First-principles data

Q: What does transition-state theory with Eckart tunneling on CCSD(T)//ωB97X-D3(BJ) give for the reaction of SiH3N(CH3)2 with HCOOH to form SiH3OCHO and HN(CH3)2 in the gas phase (remark: the same calculation in ωB97M-V missed its lab check on rates; overstated, as the saddle lies below the reactants)?
A: The log10 k at 100 °C (high-pressure limit, k in cm³ molecule⁻¹ s⁻¹) is -12.0, the log10 k at 200 °C (high-pressure limit, k in cm³ molecule⁻¹ s⁻¹) is -12.6, the log10 k at 300 °C (high-pressure limit, k in cm³ molecule⁻¹ s⁻¹) is -13.0 and the log10 k at 400 °C (high-pressure limit, k in cm³ molecule⁻¹ s⁻¹) is -13.2.

Q: What does DFT (PBEsol) give for randomly distributed N interstitials in Ta (Im-3m, cubic) (defect-to-lattice-site ratio 12.0:100)?
A: The g(EF), electronic density of states per atom at the Fermi level is 0.86 states/(eV atom).

Q: What does DFT (r2SCAN) give for an O atom (bonded to 1 Ga and 2 Zn; 3.57 Å from the defect) at an O vacancy holding two H (charge +2; as one H on metal and a hydroxyl; the missing O was bonded to 1 In and 3 Zn; nearest metals Zn at 2.0 Å, Zn at 2.0 Å, In at 2.1 Å, Zn at 2.4 Å and Zn at 3.6 Å) in non-crystalline In–Ga–Zn oxide with [In]:[Ga]:[Zn] = 1:1:2 (remark: not checked against measurements; a learned potential made the glass; without the cell's charged background, about 0.2 eV higher per unit of positive charge; with the core hole its sign may differ)?
A: The initial-state chemical shift of the O 1s binding energy from its mean in the defect-free film is 0.21 eV and the initial-state oxygen 1s core-electron binding energy minus that of the same atom without the defect is 0.24 eV.

Q: What does DFT (r2SCAN) give for the Σ13 (431)[-111] symmetric tilt grain boundary in CsCl-type NiAl (remark: not checked against measurements)?
A: The excess energy of the grain boundary per unit area is 1.214 J/m² and the interfacial excess volume per unit area is 0.24 Å.

Task: estimate the DFT (r2SCAN) result for V_Ga-V_N in alpha-GaN (q = 0).
Answer: Bader charge of one Ga atom 3.9 Å from the defect center 1.62 e, Bader charge of one Ga atom 4.0 Å from the defect center 1.62 e and Bader charge of one N atom 4.0 Å from the defect center -1.60 e

Task: estimate the HSE06 on r²SCAN geometries result for a Ga atom (bonded to 4 O at 1.80 to 1.89 Å) in amorphous In-Ga-Zn oxide (In:Ga:Zn = 2:1:1) (defect-free, quenched sample 4) (remark: such values missed their lab check; a learned potential made the glass).
Answer: ⁷¹Ga QCC (C_Q) -19.8 MHz

Task: estimate the DFT (r2SCAN) result for a Zn atom (bonded to 4 O; 3.64 Å from the defect) at an O vacancy holding one H (charge +1; as H on metal; the missing O was bonded to 2 In and 1 Zn; nearest metals In at 1.9 Å, In at 2.2 Å, Zn at 3.0 Å, Ga at 3.2 Å and In at 3.7 Å) in non-crystalline In–Ga–Zn oxide with [In]:[Ga]:[Zn] = 3:1:1 (remark: such values missed their lab check; a learned potential made the glass; includes a lasting rearrangement of the glass; the sign means little, as η is near 1).
Answer: electric quadrupole interaction constant C_Q(⁶⁷Zn) 20.5 MHz and η (EFG) 0.99

Q: What does BEEF-vdW on rev-vdW-DF2 geometries give for an ordered monolayer of the thiol C12H10S (R-SH → RS* + H*, R = biphenyl-4-yl, H* on a surface anion) on pristine anatase TiO2(101) (areal density 3.45 nm⁻², 2-molecule supercell) (remark: not checked against measurements; protons moved, so the layer isn't quite the equation's product)?
A: The reaction energy per molecule relative to the uncoated surface and gas-phase molecules (negative = favorable) is -0.81 eV.

Q: What does transition-state theory with Eckart tunneling on ωB97M-V//ωB97X-D3(BJ) give for the silylation channel of the gas-phase Al(CH3)2Cl + SiHCl3 reaction leading to Al(SiCl3)(CH3)Cl + CH4 (remark: not checked against measurements)?
A: The log10 of the ratio of reaction rate to collision rate at 100 °C in the high-pressure limit is -24.9, the log10 of the ratio of reaction rate to collision rate at 200 °C in the high-pressure limit is -20.9, the log10 of the ratio of reaction rate to collision rate at 300 °C in the high-pressure limit is -18.2 and the log10 of the ratio of reaction rate to collision rate at 400 °C in the high-pressure limit is -16.3.

Q: What does PBEsol + Boltzmann transport with a constant mean free path give for InNi2Sc2 (P4/mbm, tetragonal) (at the r2SCAN equilibrium geometry) (remark: the same calculation in r2SCAN missed its lab check; so anisotropic that a polycrystal's value can lie far from the mean)?
A: The weak-field ordinary Hall coefficient at 295 K with the magnetic field along the a axis is 0.389 ×10⁻¹⁰ m³/C, the RH (ordinary, B → 0, B ∥ c, T = 295 K, negative if electron-like) is -6.26 ×10⁻¹⁰ m³/C and the directionally averaged low-field Hall coefficient R0 at T = 295 K is -1.83 ×10⁻¹⁰ m³/C.

Task: estimate the rev-vdW-DF2 result for the reaction C2H4* + O* → CH2CH* + OH* on Mo(111).
Answer: length of the breaking C-H bond in the transition state 1.49 Å, H···O distance in the TS geometry (bond making) 1.25 Å, magnitude of the TS imaginary frequency with the slab atoms held fixed 1506 cm-1, q_ads(TS), net Bader charge -1.62 e and ZPE correction to the forward barrier -0.15 eV

Task: estimate the ωB97M-V//ωB97X-D3(BJ) result for gaseous SiH2CH3.
Answer: ground-state spin multiplicity 2

Task: estimate the binary-encounter-Bethe (BEB) theory on Hartree-Fock orbitals with an ωB97M-V threshold result for gaseous Bi(OH)3 (name: trihydroxobismuth) (remark: not checked against measurements).
Answer: electron-impact total ionization cross section (TICS) at 100 eV 8.93 Å², electron-impact total ionization cross section (TICS) at 200 eV 7.47 Å², electron-impact total ionization cross section (TICS) at 500 eV 4.57 Å² and electron-impact total ionization cross section (TICS) at 1000 eV 2.82 Å²

Q: What does ωB97M-V//ωB97X-D3(BJ) give for the gas-phase dissociative ionization e⁻ + n-C3F7OCF=CF2 → CF3CF2CFOCFCF2 + F⁺ + 2 e⁻ (parent molecule: perfluoro(propyl vinyl ether))?
A: The 0 K thermochemical threshold energy is 22.62 eV.

Q: What does DFT (r2SCAN) give for AlRu (Pm-3m, cubic) (fully relaxed (112)[-1-11] shear deformation)?
A: The length of the most stretched Ru–Ru bond at 17.5% shear strain is 3.288 Å and the length of the most stretched Ru–Ru bond at 21% shear strain is 3.353 Å.

Task: estimate the r²SCAN+rVV10 result for C/TaC(100) (single adatom, bare surface) (remark: this method missed its lab check on barriers).
Answer: ΔE_hop, easy direction 0.854 eV

Q: What does PBEsol (partly with r²SCAN force constants) + T-matrix and Boltzmann transport give for the Pb_Si defect in beta-CSi (N_defect = 1E+20 cm-3, zero defect charge) (remark: the same calculation in r2SCAN missed its lab check; from a small supercell, whose images affect the defect strongly)?
A: The average phonon-defect relaxation rate 1/τ at 2 THz, mass mismatch only is 5.6 ns⁻¹, the average phonon-defect relaxation rate 1/τ at 3 THz, mass mismatch only is 100 ns⁻¹, the average phonon-defect relaxation rate 1/τ at 4 THz, mass mismatch only is 810 ns⁻¹, the average phonon-defect relaxation rate 1/τ at 6 THz, mass mismatch only is 100 ns⁻¹, the average phonon-defect relaxation rate 1/τ at 8 THz, mass mismatch only is 63 ns⁻¹ and the average phonon-defect relaxation rate 1/τ at 12 THz, mass mismatch only is 69 ns⁻¹.

Q: What does DFT (r2SCAN) give for a Ga atom (bonded to 5 O; 2.93 Å from the defect) at interstitial H (charge -1; as H on metal; nearest metals Zn at 1.6 Å, In at 2.1 Å, Ga at 2.3 Å, Ga at 2.9 Å and Ga at 3.0 Å) in a-InGaZnO4 (cooling rate 270 K/ps) (remark: such values missed their lab check; a learned potential made the glass; usually not the lowest form at this charge)?
A: The ⁷¹Ga QCC (C_Q) is 18.4 MHz and the η (EFG) is 0.61.

Q: What does rev-vdW-DF2 give for the band of the N-H stretch of weakly hydrogen-bonded NH bonded to two Si (mixed with the antisymmetric N-H stretch of NH2 bonded to Hf and Si; one mode per cell) at the reacting site after the step N-H* + Hf(NEtMe)4 → N-Hf(NEtMe)3* + HNEtMe on β-Si3N4(0001) with 6.0 NH2 and 6.0 NH per nm² (1.5 nm² cell) (remark: such values missed their lab check in r2SCAN+rVV10; the product may have lower forms)?
A: The vibrational frequency in the harmonic approximation is 3409 cm-1.

Q: What does hybrid DFT (HSE06) give for the Al_Ti defect in antiferrodistortive O3SrTi (charge +1, spin 1, about C1 symmetry, nucleus: O with 2 Ti at 1.96 Å and 2 Sr at 2.62 to 2.71 Å, 2.71 Å from the atom with the most spin, mean of 2 alike) (remark: some of the distortion may be the host's own)?
A: The oxygen-17 hyperfine interaction tensor eigenvalue closest to zero is 0.30 MHz, the oxygen-17 hyperfine interaction tensor eigenvalue with the middle absolute value is 0.38 MHz, the ¹⁷O principal hyperfine coupling constant (largest in magnitude) is -15.1 MHz and the core-polarization contribution to the ¹⁷O isotropic hyperfine coupling constant is 4.41 MHz.

Q: What does scalar-relativistic r²SCAN give for an isolated neutral Na–Hf atom pair (lowest-energy spin-unrestricted solution found)?
A: The ⟨S²⟩ at 0.6 Å is 0.75, the ⟨S²⟩ at 0.7 Å is 0.76, the ⟨S²⟩ at 0.8 Å is 0.81, the ⟨S²⟩ at 0.9 Å is 0.79, the ⟨S²⟩ at 1 Å is 0.79 and the ⟨S²⟩ at 1.1 Å is 0.78.

Task: estimate the ωB97X-D3(BJ) result for gaseous InH(NH3)⁻ (doublet, in loosely held pieces, anion of: amminehydridoindium).
Answer: zero-point energy 1.087 eV, lowest harmonic vibrational wavenumber 94 cm-1 and highest ν_harm 3608 cm-1

Task: estimate the rev-vdW-DF2 result for the reaction COOH* → CO* + OH* on Ni/Si-terminated NiSi(111) (remark: not checked against measurements).
Answer: reaction energy at infinite separation of the adsorbed species -0.69 eV

Q: What does RPBE//r²SCAN+rVV10 give for the etch step (*O)(*Si)(*SiH)SiF + HF(g) + H2O(g) → (*O)(*Si)SiF2 + *SiH2 + H2O(g) (HF breaking the Si-Si dimer bond, with H2O as the proton's relay; O inserted in one of its back bonds) on (2×1) Si(100) with H on every dimer atom, one each (surface unit cell of 1.18 nm²) (remark: r2SCAN+rVV10 missed its lab check on barriers)?
A: The intrinsic activation energy (relative to the adsorbed reactant) is 1.24 eV, the relative energy of the transition state, with the separated reactants as zero is 0.96 eV and the energy barrier of the back reaction from the adsorbed products is 2.21 eV.

Q: What does DFT (r2SCAN) give for LaPd (Cmcm, orthorhombic) (remark: not checked against measurements)?
A: The fraction of the Fermi surface area on open sheets is 97 % and the Se,closed/SFS (area ratio, closed electron pockets to total Fermi surface) is 3 %.

Task: estimate the r²SCAN + spin-orbit coupling result for CaPtSb (Pnma, orthorhombic) (r2SCAN cell and atomic positions, with c > a > b).
Answer: ballistic-limit conductance per cross-sectional area, current crossing the (111) plane 0.420 ×10¹⁵ S/m²

Task: estimate the transition-state theory on optB88-vdW//r²SCAN+rVV10 result for the reaction HfCp(NMe2)3 → Hf(C5H5)(NMe2)2* + NMe2* (HfCp(NMe2)3 = (cyclopentadienyl)tris(dimethylamido)hafnium) at a full inhibitor layer of methanethiol (bound by MeSH → CH3S* + ½ H2; 6.1 per nm²), less one molecule per cell, on pristine Cu(111) (in-plane cell area 1.48 nm², pressure of the gas 10 Pa) (remark: not checked against measurements; an unconfirmed saddle; the inhibitors move aside, over an unknown barrier; with estimated vibrations).
Answer: log10 of the rate constant from the adsorbed state in s⁻¹ at 250 °C -3.6

Q: What does DFT (r2SCAN) give for P on Nb's site in ferroelectric LiNbO3 (R3c)?
A: The shortest P–O separation, defect charge +4 is 1.52 Å, the off-center displacement of P (charge state +4) is 0.67 Å, the shortest P–O separation, defect charge +2 is 1.52 Å, the off-center displacement of P (charge state +2) is 0.68 Å, the shortest P–O separation, defect charge 0 is 1.53 Å and the off-center displacement of P (charge state 0) is 0.49 Å.

Q: What does RPBE//r²SCAN+rVV10 give for the reaction SiMe3(NMe2) → SiMe3* + NMe2* (dissociative adsorption) on adsorbate-free amorphous Al2O3 (1.11 nm² surface cell) (remark: r2SCAN+rVV10 missed its lab check on barriers; one patch of a glass that a learned potential made)?
A: The Ea (from the adsorbed state) is 0.61 eV, the energy of the activated complex with the isolated reactants taken as zero is -0.16 eV and the activation barrier for the reverse reaction is 0.59 eV.

Q: What does r²SCAN on HSE06 geometries give for P_Si-H_i in N2OSi2 (Cmc2_1, orthorhombic) (-1 charge state, S = 1/2, symmetry close to C1) (remark: this charge is never the stable one)?
A: The combined contribution of all hydrogen atoms to the net spin magnetisation is 0.00 electrons, the combined contribution of all nitrogen atoms to the net spin magnetisation is 0.21 electrons, the combined contribution of all oxygen atoms to the net spin magnetisation is 0.08 electrons, the combined contribution of all phosphorus atoms to the net spin magnetisation is 0.67 electrons and the combined contribution of all silicon atoms to the net spin magnetisation is 0.04 electrons.

Task: estimate the PBEsol + Landauer transport result for the W impurity in the Σ = 7 (0001) twist grain boundary of hcp ruthenium (substitutional at Ru site, 0.75 solute atoms/nm²) (remark: the same calculation in r2SCAN missed its lab check on pure metals' clean boundaries; may not be converged).
Answer: increase in resistance-area product over the clean boundary 0.013 fΩ m², specific resistance (resistance × area) 0.638 fΩ m², mean reflection coefficient for electrons 51.7 % and specific Landauer conductance (per unit area) 0.8099 ×10¹⁵ S/m²

Q: What does r²SCAN+rVV10 give for polar orthorhombic (Pca21) Hf0.5Zr0.5O2 ((111) film, -2% biaxial strain, Hf16Zr16O64 SQS cell, homogeneous polarization switching via Pbcm with O crossing the cation planes)?
A: The average volume per cation in the transition-state structure is 32.14 Å^3 and the calculated energy gap (at the transition state) is 4.70 eV.